Q: What does PBEsol on rescaled r2SCAN geometries give for a single F atom inserted into amorphous W2N (average over simulation cells, zero-point energy not included) (remark: not checked against measurements; the glass itself settled at a site, which makes this unsure; a most stable site has a host atom moved to another place, and a lower one may have been missed; a cell of the glass isn't fully settled; leaves out a cell with no converged saddle; for H in metallic glasses such barriers are mostly above the measured ones; a learned potential made the glass)?
A: The E_a for diffusion is 2.91 eV.

Task: estimate the RPBE on rescaled r2SCAN geometries result for an extra N atom in amorphous W2N (mean over cells, without zero-point energy) (remark: not checked against measurements; the glass itself settled at a site, which makes this unsure; the glass itself settled at a saddle, which makes this unsure; leaves out a cell with no converged saddle; exchange with the host's own atoms wasn't searched, and may be easier; for H in metallic glasses such barriers are mostly above the measured ones; a learned potential made the glass).
Answer: E_a for diffusion 2.40 eV

Task: estimate the PBEsol on rescaled r2SCAN geometries result for an extra O atom in amorphous TaC (mean over cells, without zero-point energy) (remark: not checked against measurements; the glass itself settled at a site, which makes this unsure; a most stable site has a host atom moved to another place, and a lower one may have been missed; for H in metallic glasses such barriers are mostly above the measured ones; a learned potential made the glass).
Answer: E_a for diffusion 3.36 eV

Q: What does DFT-r2SCAN give for an extra C atom in amorphous Ti42Si8N50 (mean over cells, without zero-point energy) (remark: not checked against measurements; the glass itself settled at a saddle, which makes this unsure; a site's energy may be too low, if the glass itself settled; for H in metallic glasses such barriers are mostly above the measured ones; a learned potential made the glass)?
A: The E_a for diffusion is 3.42 eV.

Task: estimate the PBEsol on rescaled r2SCAN geometries result for an extra C atom in amorphous Ta4N5 (in one cell, at the highest saddle of the easiest endless path, with nearby atoms N 1.44, Ta 2.03, Ta 2.16, Ta 2.26, Ta 2.44 Å away, without zero-point energy) (remark: not checked against measurements; the glass itself settled at a site, which makes this unsure; for H in metallic glasses such barriers are mostly above the measured ones; a learned potential made the glass).
Answer: E_a for diffusion 2.44 eV

Q: What does RPBE on rescaled r2SCAN geometries give for a single Cl atom inserted into amorphous MoN (average over simulation cells, zero-point energy not included) (remark: not checked against measurements; a site's energy may be too low, if the glass itself settled; a most stable site has a host atom moved to another place, and a lower one may have been missed; the glass itself settled at a site, which makes this unsure; leaves out a cell with no converged saddle; for H in metallic glasses such barriers are mostly above the measured ones; a learned potential made the glass)?
A: The E_a for diffusion is 4.12 eV.

Q: What does RPBE on rescaled r2SCAN geometries give for a single Cl atom inserted into amorphous Ta2N (in one cell, at the highest saddle of the easiest endless path, with nearby atoms Ta 2.33, Ta 2.45, Ta 2.54, N 2.55, N 2.59, Ta 2.77, Ta 2.79 Å away, without zero-point energy) (remark: not checked against measurements; the glass itself settled at a site, which makes this unsure; a saddle's energy may be too low, if the glass itself settled; a most stable site has a host atom moved to another place, and a lower one may have been missed; an unconverged hop may be higher; for H in metallic glasses such barriers are mostly above the measured ones; a learned potential made the glass)?
A: The E_a for diffusion is 3.54 eV.

Q: What does RPBE on rescaled r2SCAN geometries give for a single N atom inserted into amorphous MoN (saddle point that sets the percolation threshold energy in one cell, nearby Mo at 1.86, 2.03 and 2.26 Å, not ZPE-corrected) (remark: not checked against measurements; the glass itself settled at a saddle, which makes this unsure; a most stable site has a host atom moved to another place, and a lower one may have been missed; one hop may have a higher saddle; the chain of hops may not join up in DFT; exchange with the host's own atoms wasn't searched, and may be easier; for H in metallic glasses such barriers are mostly above the measured ones; a learned potential made the glass)?
A: The E_a for diffusion is 2.30 eV.